Computed values

| Compound | Symmetry | System | Functional | Remark | Result |
|---|---|---|---|---|---|
| LiMgCu12Al2 | Imm2 | - | DFT (PBEsol) | - | density of states within about 0.4 eV of the Fermi energy 0.271 states/eV per atom |
| Mn5Co6Si | Immm | +4.5% biaxial strain in the (001) plane | DFT (PBEsol) | doubtful | density of states within about 0.4 eV of the Fermi energy 0.782 states/eV per atom; total energy per atom referenced to zero strain 54.07 meV atom⁻¹ |
| NbW2Mo8 | C2/m | +2.4% biaxial strain in the (001) plane | DFT (PBEsol) | - | density of states within about 0.4 eV of the Fermi energy 0.586 states/eV per atom; total energy per atom referenced to zero strain 22.51 meV atom⁻¹; mean in-plane normal stress in the tension-positive convention 9.828 GPa |
| Ge₂LaPdPt | F222, No. 22 | I4̄m2 site ordering | DFT (PBEsol) | - | density of states within about 0.4 eV of the Fermi energy 0.625 states/eV per atom |
| Mo₂STe₇V₂ | P3m1, No. 156 | under uniaxial strain of +1% in the [0001] direction | r2SCAN+D3(BJ) | - | density of states within about 0.4 eV of the Fermi energy 0.321 states/eV per atom; spin polarisation of the electronic states near the Fermi level 19.49 %; largest atomic spin magnetic moment 1.194 Bohr magnetons |
| RhRu₅ | C2/m, No. 12 | +1.2% (001) biaxial strain | r2SCAN+rVV10 | - | density of states within about 0.4 eV of the Fermi energy 0.883 states/eV per atom |
| H₃Np | P3̄m1, No. 164 | - | GAM | doubtful: the average over energy may be far from the value at the Fermi level itself, and can even change the other way | density of states within about 0.4 eV of the Fermi energy 0.959 states/eV per atom |
| Cu₂Ga₃NiSc₂Zr | Cm, No. 8 | - | HSE06 hybrid DFT | - | density of states within about 0.4 eV of the Fermi energy 0.347 states/eV per atom |
| AgNiPt₄ | P4/mmm, No. 123 | collinear AFM, moments changing sign from one (100) plane to the next | BEEF-vdW | - | density of states within about 0.4 eV of the Fermi energy 1.205 states/eV per atom; largest atomic spin magnetic moment 0.611 Bohr magnetons |
| Bi₂S₇Sr₂ | Imma, No. 74 | at 4 GPa | r2SCAN meta-GGA | doubtful | density of states within about 0.4 eV of the Fermi energy 0.281 states/eV per atom |
| Ti2AsPSe8 | C2/m | -3.6% biaxial strain in the (001) plane, other dimensions held | DFT-LDA | - | density of states within about 0.4 eV of the Fermi energy 0.367 states/eV per atom |
| SnPt3Te8 | P2/m | - | r2SCAN-L | - | density of states within about 0.4 eV of the Fermi energy 0.363 states/eV per atom |